| formula | case | functional | remark | triplet–quintet electronic energy gap, E(triplet) − E(quintet) [eV] |
|---|---|---|---|---|
| gaseous CoF(iPr-amd)⁺ | quintet, cation of: (N,N'-diisopropylacetamidinato)fluorocobalt | PBE0-D3(BJ)//ωB97X-D3(BJ) | the triplet is spin-contaminated, so the true gap may differ much; a ground state's spin is unsure | 0.07 |